Computed values

[PW91] Cr1 Ga1 Mn2 N1 (Pmm2, orthorhombic) (remark: doubtful): density of states within about 0.4 eV of the Fermi level = 0.938 states/eV per atom, spin polarisation near the Fermi level = 0.53 %, largest spin moment on one atom = 1.172 μB
[GGA-PBE] O2 W1 (Cmc21, orthorhombic), in the HfO2 lattice: density of states within about 0.4 eV of the Fermi level = 1.381 states/eV per atom
[PBE+D3] As1 B6 N5 (Cm, monoclinic): density of states within about 0.4 eV of the Fermi level = 0.114 states/eV per atom
[r²SCAN] B2 MgAg (Pm-3m), on the lattice of MgMn: density of states within about 0.4 eV of the Fermi level = 0.269 states/eV per atom
[revPBE] hexagonal Mg2Ni (P6222), -1.2% biaxial strain in the (10-10) plane: density of states within about 0.4 eV of the Fermi level = 0.491 states/eV per atom
[rVV10] Mo1 Se2 Te6 W3 (Pm, monoclinic): density of states within about 0.4 eV of the Fermi level = 0.293 states/eV per atom
[optB88-vdW] Co2 Ga9 K1 (P6/mmm, hexagonal): density of states within about 0.4 eV of the Fermi level = 0.269 states/eV per atom
[GGA-PBE] NbWCr2N2 (P4mm): density of states within about 0.4 eV of the Fermi level = 0.456 states/eV per atom, energy relative to the P4/nmm order with 50% unlike pairs = -1.161 meV/atom
[GGA-PBE] ordered Ta0.5Nb0.5N (Pm, monoclinic), biaxially strained by -1% in the (001) plane: density of states within about 0.4 eV of the Fermi level = 0.094 states/eV per atom, energy relative to the unstrained cell = 5.241 meV/atom, mean in-plane stress, positive in tension = -7.585 GPa
[r2SCAN+D3(BJ)] S1 Se3 Ta1 W1 (Pm, monoclinic), uniaxial [100] strain of -1.5%: density of states within about 0.4 eV of the Fermi level = 0.307 states/eV per atom, energy relative to the unstrained cell = 2.837 meV/atom, uniaxial stress, positive in tension = -2.796 GPa
[WC] Ag2 Au1 Cu2 In7 (P2, monoclinic), biaxially strained by -3% in the (001) plane: density of states within about 0.4 eV of the Fermi level = 0.348 states/eV per atom
[GGA-PBE] Ta3Mo3C4 (P3m1): density of states within about 0.4 eV of the Fermi level = 0.479 states/eV per atom
[GGA-PBEsol] Pt1 Si2 Ti1 (Pm, monoclinic): density of states within about 0.4 eV of the Fermi level = 0.601 states/eV per atom
[LDA] As1 Cr1 P2 Ta1 W1 (Cm, monoclinic), in the TaWMoAsP2 lattice: density of states within about 0.4 eV of the Fermi level = 0.611 states/eV per atom
[WC] Cr1 N2 Ta1 (P4/mmm, tetragonal), AFM stacking of FM (110) layers: density of states within about 0.4 eV of the Fermi level = 0.454 states/eV per atom, largest spin moment on one atom = 2.463 μB
[GGA-PBE] RbCoF3 (Pm-3m) (remark: doubtful): density of states within about 0.4 eV of the Fermi level = 0.770 states/eV per atom
[PW91] spinel Co3Se4 (Fd-3m): density of states within about 0.4 eV of the Fermi level = 0.723 states/eV per atom
[GGA-PBE] C5 Ge2 Nb1 Si6 (R3m, rhombohedral): density of states within about 0.4 eV of the Fermi level = 0.309 states/eV per atom
[GGA-PBEsol] Pt6 S1 Te5 (Cm, monoclinic): density of states within about 0.4 eV of the Fermi level = 0.466 states/eV per atom
[WC] HfWCo2Si2 (Pmc21): density of states within about 0.4 eV of the Fermi level = 0.529 states/eV per atom
[revTPSS] ordered Zr0.5Ti0.5N (C2/m, monoclinic): density of states within about 0.4 eV of the Fermi level = 0.393 states/eV per atom
[PBE+D3(BJ)] B1 P2 Sc1 (P3m1, trigonal): density of states within about 0.4 eV of the Fermi level = 0.416 states/eV per atom
[GGA-PBEsol] C1 Ge3 Si8 (Cm, monoclinic), uniaxial [100] strain of -1.5%: density of states within about 0.4 eV of the Fermi level = 0.091 states/eV per atom, energy relative to the unstrained cell = 0.980 meV/atom, uniaxial stress, positive in tension = -1.001 GPa
[WC] Co1 Mn1 Ni1 S4 (Imma, orthorhombic): density of states within about 0.4 eV of the Fermi level = 0.542 states/eV per atom, spin polarisation near the Fermi level = -7.67 %, largest spin moment on one atom = 2.638 μB